Calculated properties

Task: estimate the HSE06@PBE result for the fluorite-type strontium fluoride(110) surface (6.1 Å film).
Answer: computed bandgap energy 7.23 eV

Task: estimate the DFT-r2SCAN result for CeNi2B2C (I4/mmm).
Answer: computed bandgap energy 0.00 eV
As measured, it has a band gap of 0 eV (LuNi2B2C type, a metal, no gap).